## low-density amorphous InGaZnO4 (5.24 g/cm³), Ga atom (neighbours O at 1.81, 1.83 and 1.85 Å; H at 1.64 Å; nearest metal Zn at 2.74 Å; 1.64 Å from the defect) at an O vacancy holding one H (charge -1; as H on metal; the missing O was bonded to 2 Ga and 1 Zn; nearest metals Ga at 1.8 Å, Ga at 1.9 Å, Zn at 2.4 Å, Zn at 3.1 Å and Zn at 3.3 Å)
HSE06 ΔSCF on r2SCAN geometries results
remark: not checked against measurements; a learned potential made the glass; metals trap two of the electrons, and in HSE06 such forms are almost never as stable as charge +1; without the cell's charged background, about 0.2 eV higher per unit of positive charge
ΔEB(Ga 2p) with respect to the pristine-film Ga average: 0.14 eV